Calculated properties

CuFeRe2 in Pmm2, orthorhombic
functional: vdW-DF-cx
net magnetic moment: 0.36 μB/atom

LaSe4V in P-6m2, hexagonal
functional: r2SCAN+rVV10
net magnetic moment: 0.34 μB/atom

Co7Pd6Pt in P4/mmm, tetragonal, at 8 GPa
functional: vdW-DF2
net magnetic moment: 1.08 μB/atom

Fe3Ni3Pt in R3m, rhombohedral
functional: DFT (LDA)
net magnetic moment: 1.46 μB/atom